According to r²SCAN+rVV10, the reaction TiCl4 → TiCl3* + Cl* (dissociative adsorption) on pristine Rh(111) surface (slab model with a 0.99 nm² lateral cell) (remark: r2SCAN+rVV10's magnetism here may be an artefact) has a R(Ti-Cl) in the transition-state geometry, bond broken of 2.93 angstrom and a lower bound on ν‡ (imaginary mode, absolute value) of 98 cm^-1.